Calculated properties

SOGGA run on Sn2Ge3 [C2/m] (remark: doubtful: it includes the strain energy of another functional's geometry) finished: formation energy per atom = 0.04 eV per atom
HSE06 run on Cd4Zn2SeS3Te2 [C2] finished: lowest Γ-point phonon frequency excluding acoustic modes (imaginary reported as negative) = 39.89 cm⁻¹
HSE06 run on FeGaO3 [P63/mmc] (remark: not the ground state) finished: V/N = 10.4 A^3/atom
BEEF-vdW run on Pt2Cu3Ni3 [Fmmm] finished: total magnetic moment per atom = 0.18 μB/atom
HSE06 run on Ta2NbWRu2 [Cmmm], uniaxially strained by +3% along [001] finished: V/N = 16.1 A^3/atom
PBEsol run on AuIn4AlTe8 [P-42m] (remark: without LO-TO splitting) finished: highest optical phonon frequency at Γ = 306 cm⁻¹
PBEsol run on TiNbSiC [P-6m2] finished: computed band gap = 0.00 eV
r²SCAN run on AcBr2I [Cmcm] finished: static dielectric constant = 10.1
r2SCAN+D3(BJ)-ATM run on Cs2NaTa3O9 [P-3m1] finished: V/N = 13.3 A^3/atom
r²SCAN run on orthorhombic platinum monogermanide, biaxially strained by +1.5% in the (100) plane finished: average DOS within approximately ±0.2 eV of the Fermi level = 0.268 states/eV per atom, ΔE vs. the undeformed cell = 4.802 meV atom⁻¹, average in-plane stress (tensile positive) = 3.058 GPa
PBEsol run on sinoite (disilicon dinitride oxide), biaxially strained by -3% in the (010) plane finished: ΔE vs. the undeformed cell = 21.01 meV atom⁻¹, average in-plane stress (tensile positive) = -9.380 GPa
PBEsol run on MnRh2Al3 [P4/mmm], biaxially strained by +1.5% in the (001) plane finished: lowest Γ-point phonon frequency excluding acoustic modes (imaginary reported as negative) = 120.1 cm⁻¹